DFT results

Compound & System & Theory & Remark & Result \\
\hline
monoclinic HfO$_{2}$ & interstitial Ni atom, q = 0 & r²SCAN & - & 2-atom average QTAIM charge for the lower-valued of 2 kinds of O site 2.8 Å from the defect centre -1.33 e; Bader charge of one O atom 2.8 Å from the defect center (higher value of the 2 types at that distance) -1.29 e; Bader effective charge of an individual O atom at a distance of 3.0 Å from the defect center -1.36 e; Bader effective charge of an individual Hf atom at a distance of 3.0 Å from the defect center 2.65 e; Bader effective charge of an individual O atom at a distance of 3.2 Å from the defect center -1.30 e; Bader effective charge of an individual Hf atom at a distance of 4.8 Å from the defect center 2.66 e \\
SiO$_{2}$(101) (α-cristobalite, single SiOH: 4.9 nm⁻²) & surface O atom (bonded to H and Si, and to Zr of the adsorbate; level with the adsorbate-free surface's top heavy atom) beside the adsorbed product of the step O-Zr(C5H5)(NMe2)2* + H → O-Zr(C5H5)(NMe2)* + HNMe2 (earlier: ZrCp(NMe2)3 binds at O-H and loses NMe2 as HNMe2), adsorbed at an areal density of 0.61/nm² & r²SCAN on r²SCAN+rVV10 geometries & the product may have lower forms; less sure, as electrons probably drifted into a level that the hole pulls down & q$_{Bader}$(O) with the core hole (hole charge included) -0.95 e \\